Calculated properties

With r²SCAN+rVV10, we obtain for SnOS (space group #14) a formation enthalpy of -1.10 eV per atom.